Computed values

DFT-r2SCAN gives orthorhombic Ti4ZnCd (space group Pmmn) a formation energy per atom of -0.11 eV per atom.
r2SCAN+rVV10 predicts that hexagonal Hf6CoTe2 (space group P-62m) has a formation energy per atom of -0.50 eV per atom.
r2SCAN+rVV10 predicts that ZrTaSn2Se8 (space group P2/m) (remark: doubtful: it includes the strain energy of another functional's geometry) has a formation energy per atom of -0.80 eV per atom.
DFT-PBEsol gives rhombohedral CdAlBSnO6 (space group R3) a formation energy per atom of -1.95 eV per atom.
MS-PBEl gives RaMn2Bi2 (space group I4/mmm) (remark: not the ground state; doubtful: it includes the strain energy of another functional's geometry) a formation energy per atom of -0.23 eV per atom.
PBEsol+D3 gives tetragonal Ag2GaAsSe4 (space group I-4) a formation energy per atom of -0.13 eV per atom.
AM05 gives tetragonal Sr2Ti2P2OF2 (space group I4/mmm) (remark: doubtful: it includes the strain energy of another functional's geometry) a formation energy per atom of -2.39 eV per atom.
DFT-r2SCAN gives cubic Ba2FePbO6 (space group Fm-3m) (remark: not the ground state) a formation energy per atom of -2.07 eV per atom.
DFT-r2SCAN gives orthorhombic MgHg4S4Se (space group Imm2) a formation energy per atom of -0.49 eV per atom.
DFT-PBEsol gives trigonal Ba3Au2Hg2Sb4 (space group P-3m1) a formation energy per atom of -0.71 eV per atom.
DFT-r2SCAN predicts that monoclinic Al6Te2S (space group C2/m) (remark: doubtful: it includes the strain energy of another functional's geometry) has a formation energy per atom of 0.00 eV per atom.
MACE-MPA-0 (machine-learned potential) gives tetragonal Sc5Pt4Hg (space group P4/mmm) a formation energy per atom of -1.07 eV per atom.
SCAN predicts that orthorhombic WZnAl2 (space group Pmm2) (remark: doubtful: it includes the strain energy of another functional's geometry) has a formation energy per atom of -0.04 eV per atom.
r2SCAN-L gives rhombohedral TaMo2Ni (space group R-3m) (remark: doubtful: it includes the strain energy of another functional's geometry) a formation energy per atom of 0.30 eV per atom.
MACE-MPA-0 (machine-learned potential) predicts that trigonal W5MoN6 (space group P3m1) has a formation energy per atom of -0.17 eV per atom.
DFT (LDA) gives TiZrCN (space group R3m) a formation energy per atom of -1.53 eV per atom.
DFT-HSE06 predicts that tetragonal Nb3Ru4Ti (space group I4/mmm) has a formation energy per atom of -0.51 eV per atom.
PET-OMat-S (machine-learned potential) gives orthorhombic MnCoBi3 (space group Cmmm) (remark: doubtful: it includes the strain energy of another functional's geometry) a formation energy per atom of 0.10 eV per atom.
DFT-r2SCAN gives tetragonal RbSiO (space group I4/mmm) a formation energy per atom of -1.01 eV per atom.
DFT-HSE06 gives orthorhombic Ru2AgCu3 (space group Amm2) a formation energy per atom of 0.49 eV per atom.
vdW-DF-C09 predicts that cubic Ir3CuN (space group Pm-3m) has a formation energy per atom of 0.51 eV per atom.
DFT-HSE06 gives tetragonal YAu2Sn2 (space group P4/nmm) a formation energy per atom of -0.51 eV per atom.
DFT-r2SCAN gives ZnNi5 (space group R32) a formation energy per atom of -0.03 eV per atom.
DFT-r2SCAN gives cubic Ti2Pt6B (space group Fm-3m) a formation energy per atom of -0.64 eV per atom.
optPBE-vdW predicts that PdCo7Ge4 (space group P-3m1) (remark: doubtful: it includes the strain energy of another functional's geometry) has a formation energy per atom of -0.07 eV per atom.
DFT-r2SCAN gives rhombohedral Sc2Co3Ga (space group R-3m) a formation energy per atom of -0.31 eV per atom.
DFT-HSE06 gives Y3FeAl5 (space group P-62m) (remark: not the ground state; doubtful) a formation energy per atom of -0.49 eV per atom.
DFT-PBEsol gives MnRh5Co2 (space group I4/mmm) a formation energy per atom of 0.00 eV per atom.
TM gives triclinic C4H5N3Se5 (space group P-1) (remark: doubtful: it includes the strain energy of another functional's geometry) a formation energy per atom of 0.18 eV per atom.
GAM gives trigonal TiAgB (space group P-3m1) a formation energy per atom of -0.49 eV per atom.
optB88-vdW gives cubic MnCo2In (space group Fm-3m) a formation energy per atom of 0.08 eV per atom.
DFT-HSE06 predicts that tetragonal MgSc2CSn (space group P4/mmm) (remark: doubtful: it includes the strain energy of another functional's geometry) has a formation energy per atom of -0.68 eV per atom.